First-principles data

## Ba6Ir5O16 (Cmce)
DFT-r2SCAN results
computed E_g: 0.00 eV

## K2MgSiO4 (Pca21)
DFT-r2SCAN results
computed E_g: 4.90 eV